First-principles data

compound; space group; system; method; remark; result
AuZn5(010) slab; No. 11; 8.0 Å slab; DFT-PBEsol; -; density of states within about 0.2 eV of the Fermi energy 0.300 states/eV per atom
Hf6MoAl(100) slab; No. 139; 11.3 Å slab; DFT (LDA); -; E_vac − EF 3.79 eV
Mg6S5Se; No. 12; -; DFT (r2SCAN); -; formation enthalpy -1.65 eV atom⁻¹
Au4Cu4Sn(001) slab; No. 87; 8.7 Å slab; DFT-PBEsol; doubtful; density of states within about 0.2 eV of the Fermi energy 0.343 states/eV per atom
GdAl3C3; No. 194; neutral v_{C} center (3-fold site), 42 atoms/cell; DFT-PBEsol; -; "density of states within about 0.4 eV of the Fermi energy 0.135 states/eV per atom; near-EF spin polarization -10.22 %; total magnetization of the cell 42.88 Bohr magnetons; largest local magnetic moment (spin contribution) 6.940 Bohr magnetons"
BaCuSn(110) slab; No. 12; 16.6 Å slab; DFT (LDA); -; E_vac − EF 2.84 eV
Au4CuGa2; No. 55; neutral Ga_{Cu} center, 28 atoms/cell; vdW-DF3-opt2; -; density of states within about 0.4 eV of the Fermi energy 0.290 states/eV per atom
MnCo5Ge3; No. 193; Ni_{Co} center (11-fold site), 1 of 20 replaced; BEEF-vdW; "not the ground state; doubtful: it includes the strain energy of another functional's geometry"; substitution energy -0.01 eV